Calculated properties

As2Se3 (P21/c), 2D form, 2 layers thick by MACE-MPA-0+D3(BJ) (machine-learned potential) → energy of cleavage 0.34 J m-2
TaNi3 (Pmmn), (100) surface, 4.3 Å film by DFT-LDA (remark: doubtful) → density of electronic states g(E) within roughly 0.2 eV on either side of the Fermi level 0.766 states/eV per atom
rutile TiO2, titanium-site germanium, 1/8 substitution by GGA-PBE → ΔE_sub 4.52 eV
GeP (C2/m), 2D form, 1 ML by PBE+D3(BJ) → valence band maximum below the vacuum level 5.61 eV
InGaAlP3(1 1 0) slab (C2221), 10.6-Å-thick slab by HSE06@PBE → conduction band minimum below the vacuum level 4.12 eV
ordered Hf0.5Zr0.5SiO4 (I-4), oxygen-site nitrogen (site 1 of 2), 1/16 substitution by GGA-PBE → total magnetic moment per cell 1 μB
Li3AlH6 (R-3), Ge substituting for Al (site 2 of 2), 1 in 4 by GGA-PBEsol (remark: doubtful) → total magnetic moment per cell 0.333 μB, highest spin magnetic moment among all atomic sites 0.057 μB
wurtzite InN (P63mc) by HSE06 hybrid DFT → computed smallest valence-to-conduction band gap at the same k-point 0.729 eV; vs measured: band gap 0.7 eV (wurtzite, 298 K, approximate)